WC run on SC16 GaAs [Pa-3], (110) surface, 12.2 Å film finished: ionization potential = 4.53 eV [experimental value: GaAs (F-43m): ionisation energy = 5.49 eV ((110) face, photothreshold)]
PBEsol run on HfSiO4 [I41/amd], (110) surface, 6.9 Å film finished: ionization potential = 7.74 eV
LDA run on CsSc3Au2Te6 [C2/m], (110) surface, 12.0 Å film finished: ionization potential = 4.98 eV
TPSS run on (001)-oriented baddeleyite-type TaNO surface, film 10.3 angstroms in thickness finished: ionization potential = 6.90 eV